First-principles data

formula & symmetry & theory & largest shear thickness coupling k2 [%] & largest clamped film e31f [C/m²] & largest harvesting figure [GPa] \\
\hline
Cu$_{5}$Sc$_{5}$O$_{13}$ & P1 & PBEsol+U & 4.7 & 2.20 & 11.7 \\
Zn$_{2}$FeSbO$_{6}$ & R3 & r2SCAN+U and HSE06 & 1.3 & 0.69 & 2.1 \\